formula; symmetry; system; method; remark; lowest zone-centre optic mode frequency (negative when imaginary) [cm^-1]
B11 AgZr; No. 129; biaxially strained by -0.5% in the (100) plane; r²SCAN; -; 124.9
NbWO4; No. 47; -; CHGNet 0.3.0 (machine-learned potential); doubtful: it relaxed to a cell whose proportions differ from the given one's by over 8%; -25.76